1. (11-20)-oriented trigonal BiBr6HgRb surface [P312], thickness t = 14.6 Å: HSEsol calculated E_g (direct) 3.613 eV
2. CrW5Pt2 [P-4m2]: optB86b-vdW magnetic moment 0.09 Bohr magnetons per atom
3. HfZr3Se4H8 [R3m]: HSE06 hybrid DFT calculated VBM–CBM gap 0.95 eV
4. (110)-oriented tetragonal NiTi4Zn surface [P4/mmm], thickness t = 6.3 Å: DFT (PBEsol) surface energy 2.14 J m⁻²
5. monoclinic CaPb2SnTe4 [P2/m]: HSE06 hybrid DFT E_f -0.75 eV/atom
6. rhombohedral AlBaPdZn [R3m], neutral Pd-on-Al antisite defect, cell size N_atoms = 32: MS1 DOS within ~0.4 eV of E_F 0.622 states/eV per atom
7. (110)-oriented tetragonal NiRu4Zr5 surface [P4/mmm], thickness t = 4.5 Å: HSE06 hybrid DFT calculated VBM–CBM gap 0.00 eV
8. Nb6Cu7 [R-3m], (10-11) surface, 12.6 Å film: optB88-vdW work function 4.20 eV
9. rhombohedral BiF6Ni [R-3], Cd replacing Ni, 1-in-4 replacement: HSE06 hybrid DFT (remark: doubtful) M_tot per cell 2 μ_B
10. (010)-oriented monoclinic AgF8La2 surface [C2/m], thickness t = 16.9 Å: HISS calculated VBM–CBM gap 0.00 eV
11. (10-10)-oriented hexagonal BFeTa surface [P-62m], thickness t = 10.2 Å: HSE06 hybrid DFT (remark: doubtful) magnetic moment 0.70 Bohr magnetons per atom
12. (010)-oriented monoclinic ordered In0.5Ga0.5S surface [P21/m], thickness t = 9.2 Å: HISS ionisation energy 5.30 eV
13. cubic BaBi4In [F-43m]: DFT (PBEsol) E_f -0.30 eV/atom
14. NbCrS5 [P21/m]: DFT (PBEsol) DOS within ~0.4 eV of E_F 0.304 states/eV per atom, spin polarization P close to the Fermi level 60.44 %, maximum atom-resolved spin moment 2.950 μ_B
15. Co2AlSi2 [P-3m1], (10-10) surface, 6.7 Å film: r2SCAN meta-GGA work function 4.78 eV
16. cubic Fe4P12Th [Im-3], neutral P-on-Fe antisite defect, 34-atom supercell, elemental reference states: DFT (PBEsol) ΔE_f 5.19 eV